Calculated properties

At the r²SCAN+rVV10 level, the (10-14) trigonal Sn₃BiTe₂ surface in P-3m1 shows a surface energy of 0.40 J/m2.
At the DFT-r2SCAN level, the (110) surface of Tl2Pd2O5 in P42/mmc shows a surface energy of 0.86 J/m2.
At the DFT-r2SCAN level, the (001) surface of Y3Cu3O8 in P21 shows a surface energy of 1.00 J/m2.
According to DFT-PBEsol, the (111) tetragonal SnNb₂Hf surface in P4₂/mmc has a surface energy of 1.92 J/m2.